Calculated properties

Calculations on Ni2Se3S (C2/m) (C2/m order with 29% unlike pairs) with BEEF-vdW (remark: doubtful: it includes the strain energy of another functional's geometry) yield an energy measured from that of the C2/m ordering with an unlike-pair fraction of 42% of -1.389 meV atom⁻¹.
With AM05, we obtain for Pb$_3$SnS$_4$ (lead tin sulfide) (Cmmm, orthorhombic) (remark: doubtful: it includes the strain energy of another functional's geometry) an energy measured from that of the C2/m ordering with an unlike-pair fraction of 42% of 0.468 meV atom⁻¹.